Simulation summary

- SrMn2Sb2 in P-3m1, Te substituting for Sb, 1 in 12: r²SCAN+rVV10 theoretical widest gap in the density of states around EF 0.322 eV, theoretical electronic gap between occupied and empty levels 0.000 eV
- Ca2SnO4 in Pbam, tellurium atom occupying a calcium lattice site, 1 in 8: r²SCANh theoretical widest gap in the density of states around EF 2.650 eV, theoretical electronic gap between occupied and empty levels 2.650 eV [experimental value: undoped Ca2SnO4 (Pbam): band gap = 5.05 eV]
- Na2AgTlF6 in R3, neutral thallium-on-silver antisite, 40-atom cell: GW (G0W0@r²SCAN) theoretical widest gap in the density of states around EF 4.737 eV, theoretical electronic gap between occupied and empty levels 4.737 eV
- Ga2AlAsSb2 in P2: HSE theoretical widest gap in the density of states around EF 0.972 eV, theoretical electronic gap between occupied and empty levels 0.972 eV